With r2SCAN+rVV10, we obtain for the band of the bend of OH bonded to Si (mixed with the rock of CH3 bonded to Si; 2 modes per cell) at the reacting site before the step O-H* + HfCl4 → O-HfCl3* + HCl on (101)-oriented α-cristobalite SiO₂ with 2.4 O–TMS and 2.4 OH surface groups per 100 Å² (in-plane cell area of 1.6 nm²) (remark: such values missed their lab check in r2SCAN+rVV10; one of several forms of this termination) a lowest harmonic frequency in the band of 862 cm^-1 and a highest harmonic frequency in the band of 867 cm^-1.